Simulation summary

r²SCAN+rVV10 run on EtOH adsorbed on fluorinated rutile SnO2(110), with 4.7 terminal F and 4.7 bridging F per nm², molecular adsorption, coverage 0.78 nm⁻² finished: shortest bond length between an O atom of the adsorbate and an Sn atom of the surface = 2.22 Å, shortest H···F hydrogen-bond distance (adsorbate O-H donor) = 1.75 Å, maximum adsorption-induced C–O bond length change = 0.037 Å, maximum adsorption-induced O–H bond length change = 0.023 Å